Computed values

| Compound | Space group | Theory | Elastic constant C44 [GPa] | Poisson's ratio (Hill average) | Longitudinal speed of sound in a polycrystal [km/s] | Transverse speed of sound in a polycrystal [km/s] | Elastic Debye temperature [K] |
|---|---|---|---|---|---|---|---|
| Hg2Zn3SSe4 | R3m | PET-OMAD-S (machine-learned potential) | 16.95 | 0.344 | 3.611 | 1.760 | 203.7 |
| RbAgSe | P63/mmc | PET-MAD-S 1.6 (machine-learned potential) | 14.03 | 0.263 | 3.292 | 1.867 | 199.4 |
| rhombohedral Cd4SSe2Te | R3m | PBEsol | 12.85 | 0.364 | 3.551 | 1.642 | 180.0 |
| tetragonal Cd3Pt4Cu | I4/mmm | PET-OMAD-S (machine-learned potential) | 70.21 | 0.360 | 3.917 | 1.834 | 244.8 |